First-principles data

* clean C54-TiSi2(001), surface Ti atom (bonded to 8 Si, and to Br of the adsorbate; 0.1 Å above the adsorbate-free surface's top heavy atom; one of 2 alike) beside reacted Br2 (split into 2 × Br (on Ti)), coverage 0.64 × 10¹⁴ cm⁻²: r2SCAN+rVV10 (remark: the thin slab distorts; the surface is metastable, as it has a lower form; other products may be lower) shortest Ti–Si bond length 2.63 Å, maximum Ti–Si bond length 2.89 Å, r(Ti_surf–Br_ads) 2.42 Å